Calculated properties

Compound  Space group  Case  Functional  Remark  Result
Na2CuO2  Immm  -  RPBE  doubtful  volume 14 Å³ per atom
Ge4Si3  R3m  neutral vacancy on the Ge sublattice (site 6 of 8), 42 atoms/cell  rev-vdW-DF2  -  calculated gap between filled and empty levels 0.000 eV
GeSi2N4  P2_1/m  -  HSEsol  -  calculated widest gap near the Fermi level 5.083 eV; calculated gap between filled and empty levels 5.083 eV
Cs2PtCl6  Fm-3m  Te substituting for Cl, 1 in 24  DFT (LDA)  -  net spin moment of the cell 1 μB; largest spin moment on one atom 0.442 μB